PET-OMat-S+D3(BJ) (machine-learned potential) run on Sn3N4 (I-43d) finished: softest optical mode frequency at q = 0 (negative if unstable) = 69.08 cm⁻¹
MACE-MPA-0+D3(BJ) (machine-learned potential) run on HfPtS2Se2 (P2/m, monoclinic) finished: softest optical mode frequency at q = 0 (negative if unstable) = -47.37 cm⁻¹
Stillinger-Weber (force field) run on Cd3Hg3Zn2Se8 (Cmm2, orthorhombic) finished: softest optical mode frequency at q = 0 (negative if unstable) = 52.48 cm⁻¹
GGA-PBEsol run on zinc-blende GaSb (F-43m, cubic), +3% strain along [111], no Poisson relaxation finished: softest optical mode frequency at q = 0 (negative if unstable) = 206.7 cm⁻¹
LDA run on MoTe2, sheet finished: softest optical mode frequency at q = 0 (negative if unstable) = 119.5 cm⁻¹
PET-OMAD-S (machine-learned potential) run on Tl2Al5 (C2/m, monoclinic) finished: softest optical mode frequency at q = 0 (negative if unstable) = 17.42 cm⁻¹
GGA-PBE run on Zn2SSe (P3m1), -1% biaxial strain in the (0001) plane finished: softest optical mode frequency at q = 0 (negative if unstable) = 60.30 cm⁻¹
PET-OMat-S (machine-learned potential) run on Mo3Cr3Ga2 (R32, rhombohedral) finished: softest optical mode frequency at q = 0 (negative if unstable) = 130.0 cm⁻¹
rigid-ion Morse (force field) run on MgZnO2 (P-3m1, trigonal), uniaxial strain ε = +1.2% along [11-20] finished: softest optical mode frequency at q = 0 (negative if unstable) = 88.36 cm⁻¹
r²SCAN run on TiW (Cmmm, orthorhombic), +3% strain along [010], no Poisson relaxation finished: softest optical mode frequency at q = 0 (negative if unstable) = 141.8 cm⁻¹
GGA-PBEsol run on Hg3P2 (Pn-3m, cubic) finished: softest optical mode frequency at q = 0 (negative if unstable) = -50.46 cm⁻¹
GGA-PBEsol run on fluorite-type Al2Cu (Fm-3m, cubic), biaxially strained by -3% in the (001) plane finished: softest optical mode frequency at q = 0 (negative if unstable) = 263.0 cm⁻¹
GGA-PBE run on Ba2LaSbO6 (R-3, rhombohedral), biaxially strained by +1% in the (0001) plane finished: softest optical mode frequency at q = 0 (negative if unstable) = 54.18 cm⁻¹
SevenNet-l3i5 (machine-learned potential) run on CuInHf2O6 (P4/mmm, tetragonal) finished: softest optical mode frequency at q = 0 (negative if unstable) = -202.7 cm⁻¹
GGA-PBEsol run on Mg2GeSiN4 (P21) finished: softest optical mode frequency at q = 0 (negative if unstable) = 181.3 cm⁻¹
GGA-PBE run on B1 ScN, under +1.5% shear between [001] and [110] finished: softest optical mode frequency at q = 0 (negative if unstable) = 280.9 cm⁻¹